Computed values

Crystal; Space group; System; Functional; Volume [Å³/atom]
CaTiMoO6; P312; -1% uniaxial strain along [0001]; r²SCAN; 12.5